First-principles data

formula  space group  system  theory  result
As2Te2S  R-3m, no. 166  start: r²SCAN  GW (G0W0 from r²SCAN)  computed electronic band gap 0.94 eV
Ti2CSe  P63/mmc, no. 194  temperature: 300  Boltzmann equation in PET-MAD, on a structure that the potential relaxed and DFT didn't  avg. phonon linewidth/frequency (300 K, BTE, ML potential) 0.52 %; κC/(κP + κC) at room temperature (phonon BTE, ML potential) 0.52 %; proportion of heat-carrying phonon scattering due to 4-phonon interactions at room temperature (Peierls-Boltzmann equation, machine-learning force field) 9.3 %; MLIP-BTE mean free path Λ50 at 50% thermal conductivity accumulation at room temperature 45.4 nm
dolomite-type BaTi(BO3)2  R-3  -  harmonic phonons in HSE06 (as a correction to r²SCAN's)  first moment of the normalized HSE06 phonon DOS 512 cm^-1; HSE06 zero-point energy 95.3 meV per atom; HSE06 frequency of the lowest cell-doubling zone-boundary mode (imaginary modes shown as negative) 49 cm^-1; maximum phonon frequency (HSE06) 1427 cm^-1
CaTi2S4  P-1, no. 2  -  DFT-r2SCAN  compression modulus 63 GPa
Sr2Cu2ThSe5  C2/m  -  DFT-HSE06  computed electronic band gap 1.33 eV
Zn2VN3  Cmc21  -  r²SCAN+rVV10  compression modulus 175 GPa
chalcopyrite CuAlS2  I-42d  (211) surface  r²SCAN+rVV10  surface energy 0.91 J m⁻²
Sc3Co2Ga9  Immm  -  DFT-r2SCAN  heat of formation -0.48 eV per atom